Simulation summary

Q: What does PBEsol ΔSCF on r²SCAN+rVV10 geometries give for a surface W atom (bonded to 10 W, and to Si of the adsorbate; 0.1 Å above the adsorbate-free surface's top heavy atom; one of 3 alike) beside reacted Si(nPr)Cl3 (split into C3H7Si (on W) and 3 × Cl (on W)) on bare W(110) slab (coverage 0.88 per nm²) (remark: its lab check passed, but had no case like this; other products may be lower)?
A: The core-level W 4f7/2 binding energy (from the Fermi level, calibrated to one measured line) is 31.22 eV and the core-level W 4f7/2 binding-energy shift (relative to the substrate's own line) is -0.17 eV.

Q: What does PBEsol ΔSCF on r²SCAN+rVV10 geometries give for a W atom (in F4HOW; bonded to O and 4 F, and to O of the surface) of the adsorbed product of the step O-WF5* + H2O → O-WF4(OH)* + HF (earlier: WF6 binds at O-H and loses F as HF) on (101) surface of α-cristobalite SiO2 with a single-silanol density of 4.9 nm⁻² (coverage 0.61 per nm²) (remark: its lab check passed, but had no case like this; its calibration, in a metal, may not carry over; the product may have lower forms; less sure, as electrons probably drifted into a level that the hole pulls down; functionals disagree widely; less sure for a transition metal in a compound)?
A: The core-level W 4f7/2 binding energy (from the vacuum level of the adsorbate-free surface, calibrated to one measured line) is 42.65 eV.

Q: What does PBEsol ΔSCF on r²SCAN geometries give for a W atom (bonded to 1 O at 2.17 Å and 10 W at 2.68 to 3.21 Å; bonded to the added O; 4.4 Å into the electrode from the electrode's outer plane) at interstitial O (3.5 Å into the electrode from the electrode's outer plane) in a stack of monoclinic HfO2(010) film with W(110) top and bottom electrodes and 5.6 × 10¹⁴ cm⁻² of extra oxygen (remark: atoms' shifts narrowly missed their lab check; one small model of the interface)?
A: The core-level W 4f7/2 binding energy (from the Fermi level, calibrated to one measured line) is 31.39 eV, the core-level W 4f binding-energy shift (relative to the mean line inside the electrode without the defect) is 0.25 eV, the initial-state part of the W 4f shift (relative to the mean line inside the electrode without the defect) is 0.36 eV and the final-state (screening) part of the W 4f shift (relative to the mean line inside the electrode without the defect) is -0.11 eV.

Task: estimate the RPBE ΔSCF on r²SCAN+rVV10 geometries result for a W atom (in Cl5W; bonded to 5 Cl, and to O of the surface) of reacted WCl6 (split into Cl5W (on Ir and O) and Cl (on Ir)) on Ir(111)-(2×2) with 0.25 ML of O in fcc sites (coverage 0.98 per nm²) (remark: its lab check passed, but had no case like this; its calibration, in a metal, may not carry over; other products may be lower; less sure for a transition metal in a compound).
Answer: core-level W 4f7/2 binding energy (from the Fermi level, calibrated to one measured line) 33.11 eV